Relaxed structures from a DFT study of B on Ge's site next to Bi on Ge's site in Ge (Fd-3m); at the measured lattice

They can include metastable forms, forms that only their symmetry keeps from distorting, and reference structures, such as a clean host or a free molecule. Many lattices were held, and may come from another functional. Learned potentials proposed many of the starting structures, and made any amorphous part.

A supercell with the defect (1 B, 1 Bi and 62 Ge atoms), relaxed in r2SCAN:
64
Lattice="-11.3141 0.0001 0 -0.0001 11.3155 0 0 0 -11.3156" pbc="T T T"
Ge -10.733 0.519 -10.721
Ge -1.935 9.33 -10.745
Ge -4.972 0.674 -10.569
Ge -7.799 3.506 -10.608
Ge -2.107 3.556 -10.574
Ge -10.594 6.357 -10.592
Ge -4.921 6.386 -10.614
Ge -7.78 9.173 -10.587
Ge -6.374 2.114 -9.181
Ge -0.69 2.059 -9.244
Ge -9.182 4.938 -9.186
Ge -3.528 4.966 -9.182
Ge -6.347 7.771 -9.186
Ge -0.697 7.815 -9.23
Ge -9.223 10.599 -9.222
Ge -3.466 10.588 -9.24
Ge -7.804 0.696 -7.803
Ge -2.116 0.703 -7.788
Ge -10.611 3.508 -7.804
Ge -4.947 3.533 -7.781
Ge -7.767 6.355 -7.769
Ge -2.105 6.392 -7.807
Ge -10.594 9.177 -7.772
Ge -4.922 9.199 -7.8
Ge -9.18 2.12 -6.382
Ge -3.529 2.113 -6.375
Ge -6.354 4.943 -6.357
Ge -0.692 4.974 -6.388
Ge -9.182 7.771 -6.353
Ge -3.528 7.768 -6.38
Ge -6.384 10.599 -6.384
Ge -0.702 10.605 -6.372
Ge -10.569 0.686 -4.969
Ge -4.978 0.718 -4.973
Ge -2.134 3.565 -4.98
Ge -2.107 9.159 -4.97
Ge -7.782 3.535 -4.949
Ge -10.611 6.389 -4.922
Ge -4.947 6.366 -4.948
Ge -7.798 9.192 -4.921
Ge -0.596 2.225 -3.639
Ge -3.629 10.501 -3.614
Ge -6.382 2.112 -3.526
Ge -9.18 4.968 -3.534
Ge -3.529 4.96 -3.528
Ge -6.374 7.767 -3.529
Ge -0.69 7.829 -3.473
Ge -9.239 10.576 -3.472
Ge -7.796 0.696 -2.111
Ge -10.569 3.554 -2.101
Ge -4.978 3.558 -2.133
Ge -7.804 6.389 -2.11
Ge -2.117 6.373 -2.117
Ge -4.972 9.155 -2.089
Bi -1.974 0.576 -1.99
Ge -10.733 9.306 -1.934
Ge -9.239 2.057 -0.675
Ge -6.384 4.97 -0.698
Ge -0.702 4.957 -0.704
Ge -9.223 7.808 -0.698
Ge -3.466 7.826 -0.687
Ge -6.379 10.598 -0.697
Ge -3.629 2.2 -0.599
B -0.574 10.498 -0.596

A supercell with the defect (1 B, 1 Bi and 62 Ge atoms), relaxed in HSE06:
64
Lattice="-11.3141 0.0001 0 -0.0001 11.3155 0 0 0 -11.3156" pbc="T T T"
Ge -10.736 0.516 -10.722
Ge -1.934 9.334 -10.748
Ge -4.969 0.674 -10.569
Ge -7.799 3.507 -10.608
Ge -2.106 3.552 -10.573
Ge -10.599 6.36 -10.596
Ge -4.923 6.385 -10.614
Ge -7.78 9.178 -10.592
Ge -6.372 2.117 -9.183
Ge -0.69 2.057 -9.243
Ge -9.187 4.941 -9.19
Ge -3.53 4.964 -9.183
Ge -6.35 7.775 -9.19
Ge -0.701 7.816 -9.231
Ge -9.221 10.603 -9.221
Ge -3.464 10.588 -9.24
Ge -7.8 0.698 -7.8
Ge -2.12 0.704 -7.785
Ge -10.611 3.507 -7.803
Ge -4.95 3.535 -7.779
Ge -7.775 6.36 -7.775
Ge -2.108 6.39 -7.804
Ge -10.599 9.181 -7.774
Ge -4.923 9.199 -7.799
Ge -9.182 2.121 -6.379
Ge -3.531 2.116 -6.373
Ge -6.36 4.948 -6.363
Ge -0.693 4.971 -6.386
Ge -9.187 7.776 -6.355
Ge -3.53 7.769 -6.378
Ge -6.379 10.602 -6.38
Ge -0.704 10.608 -6.369
Ge -10.568 0.684 -4.965
Ge -4.971 0.717 -4.967
Ge -7.781 3.536 -4.95
Ge -2.133 3.56 -4.975
Ge -2.106 9.159 -4.967
Ge -10.611 6.389 -4.922
Ge -4.95 6.364 -4.95
Ge -7.799 9.193 -4.922
Ge -0.597 2.218 -3.633
Ge -3.619 10.504 -3.606
Ge -6.378 2.115 -3.529
Ge -9.181 4.965 -3.535
Ge -3.531 4.958 -3.531
Ge -6.372 7.769 -3.531
Ge -0.69 7.829 -3.471
Ge -9.238 10.575 -3.468
Ge -7.793 0.699 -2.114
Ge -10.568 3.55 -2.099
Ge -4.972 3.552 -2.132
Ge -7.801 6.386 -2.113
Ge -2.12 6.37 -2.119
Ge -4.969 9.154 -2.089
Bi -1.967 0.57 -1.984
Ge -10.736 9.307 -1.93
Ge -9.238 2.054 -0.674
Ge -6.379 4.966 -0.7
Ge -0.704 4.955 -0.707
Ge -9.222 7.807 -0.701
Ge -3.464 7.826 -0.687
Ge -6.374 10.602 -0.701
Ge -3.62 2.192 -0.602
B -0.578 10.502 -0.6

A supercell with the defect (1 B, 1 Bi and 62 Ge atoms), relaxed in PBEsol:
64
Lattice="-11.3141 0.0001 0 -0.0001 11.3155 0 0 0 -11.3156" pbc="T T T"
Ge -1.928 9.341 -10.756
Ge -10.741 0.509 -10.723
Ge -4.969 0.668 -10.566
Ge -7.798 3.506 -10.608
Ge -2.106 3.553 -10.572
Ge -10.6 6.359 -10.596
Ge -4.922 6.385 -10.616
Ge -7.781 9.177 -10.592
Ge -6.37 2.116 -9.183
Ge -0.689 2.054 -9.246
Ge -9.187 4.941 -9.19
Ge -3.53 4.964 -9.183
Ge -6.349 7.775 -9.19
Ge -0.702 7.82 -9.234
Ge -9.222 10.603 -9.222
Ge -3.46 10.585 -9.241
Ge -7.802 0.699 -7.801
Ge -2.119 0.705 -7.784
Ge -10.612 3.506 -7.805
Ge -4.95 3.535 -7.779
Ge -7.775 6.361 -7.776
Ge -2.107 6.392 -7.807
Ge -10.6 9.181 -7.774
Ge -4.923 9.201 -7.8
Ge -9.182 2.122 -6.38
Ge -3.532 2.116 -6.372
Ge -6.361 4.949 -6.364
Ge -0.693 4.973 -6.388
Ge -9.187 7.776 -6.355
Ge -3.53 7.769 -6.378
Ge -6.38 10.602 -6.38
Ge -0.704 10.609 -6.369
Ge -10.564 0.681 -4.964
Ge -4.973 0.717 -4.967
Ge -7.781 3.537 -4.951
Ge -2.133 3.562 -4.978
Ge -4.95 6.363 -4.95
Ge -2.105 9.158 -4.968
Ge -10.612 6.39 -4.921
Ge -7.798 9.192 -4.921
Ge -0.589 2.225 -3.64
Ge -3.624 10.497 -3.608
Ge -6.379 2.115 -3.529
Ge -9.182 4.966 -3.536
Ge -3.532 4.957 -3.53
Ge -6.37 7.769 -3.53
Ge -0.69 7.832 -3.469
Ge -9.239 10.568 -3.464
Ge -7.795 0.699 -2.113
Ge -10.564 3.549 -2.096
Ge -4.974 3.552 -2.131
Ge -7.802 6.387 -2.114
Ge -2.12 6.369 -2.12
Ge -4.969 9.151 -2.083
Bi -1.964 0.573 -1.987
Ge -10.742 9.309 -1.924
Ge -9.24 2.05 -0.667
Ge -6.381 4.967 -0.701
Ge -0.704 4.954 -0.708
Ge -9.223 7.808 -0.702
Ge -3.46 7.827 -0.685
Ge -6.376 10.602 -0.7
Ge -3.625 2.195 -0.595
B -0.576 10.505 -0.603

A supercell with the defect (1 B, 1 Bi and 62 Ge atoms), relaxed in RPBE:
64
Lattice="-11.3141 0.0001 0 -0.0001 11.3155 0 0 0 -11.3156" pbc="T T T"
Ge -1.926 9.342 -10.758
Ge -10.742 0.507 -10.724
Ge -4.968 0.667 -10.566
Ge -7.798 3.506 -10.609
Ge -2.104 3.552 -10.573
Ge -10.6 6.359 -10.596
Ge -4.922 6.385 -10.616
Ge -7.78 9.177 -10.592
Ge -6.369 2.116 -9.184
Ge -0.687 2.053 -9.246
Ge -9.187 4.94 -9.19
Ge -3.53 4.963 -9.183
Ge -6.349 7.775 -9.189
Ge -0.703 7.821 -9.235
Ge -9.222 10.604 -9.221
Ge -3.458 10.582 -9.241
Ge -7.802 0.7 -7.801
Ge -2.12 0.706 -7.784
Ge -10.613 3.506 -7.805
Ge -4.95 3.536 -7.779
Ge -7.776 6.362 -7.777
Ge -2.108 6.394 -7.808
Ge -10.6 9.181 -7.774
Ge -4.922 9.201 -7.799
Ge -9.183 2.121 -6.378
Ge -3.532 2.116 -6.372
Ge -6.362 4.949 -6.364
Ge -0.693 4.975 -6.389
Ge -9.187 7.775 -6.354
Ge -3.531 7.769 -6.377
Ge -6.381 10.603 -6.381
Ge -0.704 10.609 -6.368
Ge -10.564 0.679 -4.963
Ge -4.973 0.718 -4.967
Ge -7.782 3.537 -4.952
Ge -2.134 3.564 -4.979
Ge -4.95 6.364 -4.951
Ge -2.104 9.158 -4.967
Ge -10.613 6.389 -4.92
Ge -7.798 9.194 -4.921
Ge -0.591 2.225 -3.64
Ge -3.624 10.5 -3.608
Ge -6.38 2.115 -3.529
Ge -9.183 4.965 -3.535
Ge -3.532 4.958 -3.53
Ge -6.369 7.769 -3.531
Ge -0.688 7.832 -3.467
Ge -9.24 10.566 -3.462
Ge -7.795 0.699 -2.114
Ge -10.564 3.548 -2.094
Ge -4.973 3.552 -2.133
Ge -7.802 6.387 -2.115
Ge -2.12 6.37 -2.121
Ge -4.968 9.151 -2.082
Bi -1.962 0.572 -1.986
Ge -10.743 9.31 -1.922
Ge -9.241 2.048 -0.665
Ge -6.381 4.967 -0.701
Ge -0.704 4.954 -0.708
Ge -9.223 7.807 -0.702
Ge -3.458 7.827 -0.682
Ge -6.376 10.602 -0.701
Ge -3.625 2.194 -0.598
B -0.577 10.505 -0.603
